crystal  space group  method  remark  total magnetic moment per atom [Bohr magnetons per atom]
beta-VTeO₄  P2₁/c, monoclinic  r2SCAN+U  the magnetic order is undecided  0.17
Sc3RuC4  Immm  DFT-PBE  -  0.00
Cd₂B₂O₅  P1̄, triclinic  r2SCAN+rVV10  -  0.00
RbNaFe2O4  C2221  DFT-PBE  -  0.00